compound & system & method & remark & result \\
\hline
In-Zn-O in the amorphous phase (In:Zn at. ratio 1:2) & In atom (bonded to 5 O; 3.33 Å from the defect) at interstitial H (charge -1; as H on metal; nearest metals Zn at 1.7 Å, Zn at 1.7 Å, Zn at 1.8 Å, Zn at 2.8 Å and In at 3.2 Å) & HSE06 on r²SCAN geometries & such values missed their lab check, which had only other elements; a learned potential made the glass; it may ionize in a larger cell; usually not the lowest form at this charge & indium-115 quadrupolar coupling C_Q 208 MHz \\
non-crystalline InGaZnO4 formed by cooling at 270 kelvin per picosecond & In atom (bonded to 5 O at 2.09 to 2.23 Å), undefected host, quenched structure no. 3 & HSE06 on r²SCAN geometries & such values missed their lab check, which had only other elements; a learned potential made the glass & indium-115 quadrupolar coupling C_Q 245 MHz \\
a-In2O3 & In atom (bonded to 5 O at 2.04 to 2.35 Å), undefected host, quenched structure no. 1 & HSE06 on r²SCAN geometries & such values missed their lab check, which had only other elements; a learned potential made the glass & indium-115 quadrupolar coupling C_Q 323 MHz \\
a-In–Ga–Zn–O with cation ratio In:Ga:Zn = 4:1:1 & In atom (with a share of the trapped electrons; neighbours O at 2.15, 2.16, 2.30, 2.37 and 2.48 Å; nearest metal In at 2.82 Å; 2.36 Å from the defect) at interstitial H (charge -1; as a hydroxyl; nearest metals In at 2.4 Å, Zn at 2.5 Å, In at 2.5 Å, In at 2.8 Å and In at 2.9 Å) & r2SCAN & such values missed their lab check, which had only other elements; a learned potential made the glass; metals trap two of the electrons, and in HSE06 such forms are almost never as stable as charge +1; includes a lasting rearrangement of the glass & indium-115 quadrupolar coupling C_Q -281 MHz; η_Q 0.67 \\
a-In–Ga–Zn–O with cation ratio In:Ga:Zn = 2:1:1 & In atom (bonded to 6 O at 2.08 to 2.47 Å), undefected host, quenched structure no. 3 & HSE06 on r²SCAN geometries & such values missed their lab check, which had only other elements; a learned potential made the glass; the sign means little, as η is near 1 & indium-115 quadrupolar coupling C_Q -236 MHz \\
In-Zn-O in the amorphous phase (In:Zn at. ratio 1:1) & In atom (bonded to 6 O; 3.47 Å from the defect) at an O vacancy holding one H (charge +1; as H on metal; the missing O was bonded to 1 In and 3 Zn; nearest metals Zn at 1.9 Å, Zn at 2.0 Å, Zn at 2.2 Å, In at 2.4 Å and Zn at 3.0 Å) & HSE06 on r²SCAN geometries & such values missed their lab check, which had only other elements; a learned potential made the glass & indium-115 quadrupolar coupling C_Q 229 MHz \\
In-Ga-O in the amorphous phase (In:Ga at. ratio 2:1) & In atom (bonded to 5 O; 3.19 Å from the defect) at interstitial H (charge +1; as a hydroxyl; nearest metals Ga at 2.4 Å, In at 2.7 Å, Ga at 2.8 Å, Ga at 3.0 Å and In at 3.2 Å) & LAK on r²SCAN geometries & such values missed their lab check, which had only other elements; a learned potential made the glass & indium-115 quadrupolar coupling C_Q -206 MHz \\
a-In–Ga–Zn–O with cation ratio In:Ga:Zn = 2:1:2 & In atom (bonded to 6 O; 3.56 Å from the defect) at interstitial H (charge -1; as a hydroxyl; nearest metals Ga at 2.3 Å, In at 2.4 Å, In at 2.6 Å, Zn at 2.7 Å and In at 2.9 Å) & HSE06 on r²SCAN geometries & such values missed their lab check, which had only other elements; a learned potential made the glass; metals trap two of the electrons, and in HSE06 such forms are almost never as stable as charge +1 & indium-115 quadrupolar coupling C_Q 146 MHz \\
a-In–Ga–Zn–O with cation ratio In:Ga:Zn = 1:1:4 & In atom (bonded to 5 O and 1 H; to 6 O without the defect; 1.93 Å from the defect) at an O vacancy holding one H (charge +1; as H on metal; the missing O was bonded to 1 In and 2 Zn; nearest metals Zn at 1.8 Å, In at 2.0 Å, Zn at 3.0 Å, Zn at 3.1 Å and Ga at 3.1 Å) & r2SCAN & such values missed their lab check, which had only other elements; a learned potential made the glass & indium-115 quadrupolar coupling C_Q 79 MHz; η_Q 0.80 \\
a-In–Ga–Zn–O with cation ratio In:Ga:Zn = 3:1:2 & In atom (bonded to 5 O at 2.04 to 2.25 Å), undefected host, quenched structure no. 4 & r²SCAN with semicore states & such values missed their lab check, which had only other elements; a learned potential made the glass & indium-115 quadrupolar coupling C_Q 210 MHz \\
a-In–Ga–Zn–O with cation ratio In:Ga:Zn = 4:2:3 & In atom (bonded to 5 O; 3.03 Å from the defect) at interstitial H (charge -1; as a hydroxyl; nearest metals Zn at 2.3 Å, Ga at 2.3 Å, Zn at 2.6 Å, Zn at 2.7 Å and In at 2.7 Å) & r2SCAN & such values missed their lab check, which had only other elements; a learned potential made the glass; metals trap two of the electrons, and in HSE06 such forms are almost never as stable as charge +1 & indium-115 quadrupolar coupling C_Q 177 MHz; η_Q 0.89 \\
a-In–Ga–Zn–O with cation ratio In:Ga:Zn = 5:1:3 & In atom (with a share of the trapped electrons; neighbours O at 2.12, 2.21, 2.22, 2.23 and 2.23 Å; nearest metal Zn at 2.91 Å; 2.06 Å from the defect) at an O vacancy (charge 0; the missing O was bonded to 2 In and 1 Zn; nearest metals In at 1.4 Å, In at 2.1 Å, Zn at 2.2 Å, In at 3.2 Å and Zn at 3.3 Å) & LAK on r²SCAN geometries & such values missed their lab check, which had only other elements; a learned potential made the glass; the sign means little, as η is near 1 & indium-115 quadrupolar coupling C_Q 92 MHz; η_Q 0.74 \\
In-Ga-O in the amorphous phase (In:Ga at. ratio 1:1) & In atom (with a share of the trapped electrons; neighbours O at 2.06, 2.20, 2.32, 2.38 and 2.46 Å; nearest metal In at 2.96 Å; 2.99 Å from the defect) at interstitial H (charge -1; as a hydroxyl; nearest metals In at 2.4 Å, In at 2.5 Å, Ga at 2.8 Å, In at 2.9 Å and In at 3.0 Å) & r2SCAN & such values missed their lab check, which had only other elements; a learned potential made the glass; it may ionize in a larger cell; metals trap two of the electrons, and in HSE06 such forms are almost never as stable as charge +1; includes a lasting rearrangement of the glass & indium-115 quadrupolar coupling C_Q -344 MHz; η_Q 0.58 \\
In-Ga-O in the amorphous phase (In:Ga at. ratio 3:1) & In atom (bonded to 6 O; 3.66 Å from the defect) at an O vacancy holding two H (charge +2; as one H on metal and a hydroxyl; the missing O was bonded to 2 In and 2 Ga; nearest metals Ga at 2.0 Å, In at 2.2 Å, Ga at 2.2 Å, In at 2.7 Å and Ga at 3.4 Å) & r2SCAN & such values missed their lab check, which had only other elements; a learned potential made the glass & indium-115 quadrupolar coupling C_Q -88 MHz; η_Q 0.81 \\
a-In–Ga–Zn–O with cation ratio In:Ga:Zn = 3:1:1 & In atom (bonded to 6 O at 2.09 to 2.57 Å), undefected host, quenched structure no. 3 & LAK on r²SCAN geometries & such values missed their lab check, which had only other elements; a learned potential made the glass & indium-115 quadrupolar coupling C_Q 100 MHz \\
amorphous In-Ga-Zn oxide (In:Ga:Zn = 5:1:6) & In atom (bonded to 4 O; 3.56 Å from the defect) at interstitial H (charge -1; as a hydroxyl; nearest metals Zn at 2.4 Å, Zn at 2.5 Å, In at 2.7 Å, Zn at 2.9 Å and Zn at 3.3 Å) & r2SCAN & such values missed their lab check, which had only other elements; a learned potential made the glass; it may ionize in a larger cell; metals trap two of the electrons, and in HSE06 such forms are almost never as stable as charge +1 & indium-115 quadrupolar coupling C_Q 136 MHz; η_Q 0.45 \\